First-principles data

BeNi$_2$OF$_4$ in I4$_1$/amd by a test of r²SCAN+U's magnetic order (no splitting calculated) → average altermagnetic spin splitting (HSE06) 0.000 eV